r2SCAN meta-GGA run on PtAuAg2 (Pmm2), Ni substituting for Ag (next to 6 Ag, 4 Au and 2 Pt), 1 in 16 finished: lattice constant a = 2.815 Å, lattice constant b = 4.106 Å, lattice constant c = 5.715 Å, mean distance from the doped site to its 12 nearest neighbours = 2.814 Å, change in volume per atom = -1.131 %
HSE06 hybrid DFT run on alpha-cristobalite silicon(IV) oxide (P4₁2₁2), Ir_Si, 1 in 8 finished: lattice constant a = 5.021 Å, lattice constant c = 7.549 Å, mean distance from the doped site to its 4 nearest neighbours = 1.877 Å, change in volume per atom = 3.480 %
r2SCAN meta-GGA run on β-tungstia (Pbcn), Ru_W, 1 in 8 finished: lattice constant a = 7.453 Å, lattice constant b = 7.691 Å, lattice constant c = 7.334 Å, mean distance from the doped site to its 6 nearest neighbours = 1.910 Å, change in volume per atom = -3.532 %
DFT (PBEsol) run on Mo₂GaC, (101̄0)-cut slab, about 8 Å thick finished: lattice constant a = 3.034 Å, lattice constant b = 13.06 Å, mean distance to the nearest neighbour = 2.208 Å, height between the outermost atoms = 6.597 Å
r2SCAN meta-GGA run on Mg₃Ga (Pmmn), Hg_Ga, 1 in 8 finished: lattice constant a = 4.837 Å, lattice constant b = 6.082 Å, lattice constant c = 5.493 Å, mean distance from the doped site to its 12 nearest neighbours = 3.056 Å, change in volume per atom = 0.390 %
r2SCAN meta-GGA run on MgAu3Cu (C2/c) finished: lattice constant a = 4.751 Å, lattice constant b = 14.80 Å, lattice constant c = 4.747 Å
HSE06 hybrid DFT run on Mg₃WO₆ (P2₁/c) finished: lattice constant a = 5.097 Å, lattice constant b = 5.287 Å, lattice constant c = 9.103 Å, density = 5.748 g/cm³, mean distance to the nearest neighbour = 1.944 Å, β of the conventional cell = 123.8 °
r2SCAN meta-GGA run on Ca₃MgO₄ (Cmmm), In_Mg, 1 in 4 finished: lattice constant a = 6.649 Å, lattice constant b = 9.422 Å, lattice constant c = 3.338 Å, mean distance from the doped site to its 6 nearest neighbours = 2.436 Å, change in volume per atom = 2.832 %